DFT results

r2SCAN, of the electrons alone, at long wavelengths gives CsGaS2-mC16 (C2/c) a birefringence magnitude of 0.227 and an optical index n of 1.879.
DFT-r2SCAN predicts that the (02-1) Ni7PdSi8 surface (P-1) (non-spin-polarized) has a work function of 4.93 eV.
DD-RSH-CAM with spin-orbit coupling predicts that BeSnP2 (I-42d) has a computed lowest direct band-to-band transition energy minus band gap in DD-RSH-CAM of 0.07 eV.
DFT-r2SCAN gives the (017) La3Ag2Zn2Si4 surface (Immm) a work function of 3.68 eV.
Boltzmann equation in r2SCAN predicts that Al2TeO6 (P42/mnm) has a fraction of the phonon thermal conductivity carried by interband tunneling at room temperature (r2SCAN BTE) of 1.24 %, a ratio of κ_L in the most conductive direction to that in the least conductive at room temperature (Boltzmann transport, r²SCAN) of 1.15, a lowest directional κ_L at room temperature (r2SCAN) of 31.0 W/m·K, a mean phonon Γ/ω at room temperature (r2SCAN BTE) of 0.61 % and a mean κ_lat at room temperature obtained by solving the phonon Boltzmann equation with r2SCAN force constants of 32.55 W/m·K.
DFT-r2SCAN predicts that the (001) SrCaYBiO6 surface (P-1) has a surface energy γ of 1.11 J/m2.
DFT-r2SCAN predicts that Bi2HgO4 (C2/m) has a ρ of 9.51 g cm⁻³, a signed distance to the hull of all other phases (positive above) of 10 meV/atom and a cohesion energy of 3.36 eV atom⁻¹.
r2SCAN+rVV10 gives the (114) RbPb2Sn2 surface (I4/mmm) a surface energy γ of 0.40 J/m2.
DFT-r2SCAN gives SrLaSn6 (R-3m) a Fermi velocity (RMS average) of 6.29 10⁵ m/s, an ω_p (E ∥ a) of 3.57 eV, a plasma energy along the b direction of 3.57 eV and an ω_p,c of 5.63 eV.
r2SCAN+rVV10 with the gap of HSE06, with independent particles predicts that Bi2Ge2S5 (P-3m1) has a 193 nm k value of the film of 1.92 and a refractive index n of the film at 193 nm of 0.82.
derived from AMSET without the carriers' screening of phonons (r2SCAN's bands fitted to HSE06's, with spin-orbit coupling), and from the phonons' Boltzmann equation (r2SCAN) predicts that Zn3Sn2O7 (Cmc21) has a maximum p-type thermoelectric figure of merit at 900 K (κ_L scaled from 300 K) of 0.0435.
Boltzmann equation in the hybrid HSE06 gives BaCu2O2 (I41/amd) (temperature: 300) a direction-averaged lattice thermal conductivity κ_lat at room temperature from the HSE06 phonon BTE of 2.46 W/m·K, a HSE06-BTE phonon thermal conductivity at room temperature, minimised over all directions of 1.81 W/m·K, a lattice thermal conductivity anisotropy ratio κ_max/κ_min at room temperature (BTE, HSE06) of 1.54, a mean relative phonon linewidth at room temperature (BTE, HSE06) of 4.96 % and an off-diagonal share of the lattice thermal conductivity at room temperature in an HSE06 BTE calculation of 13.10 %.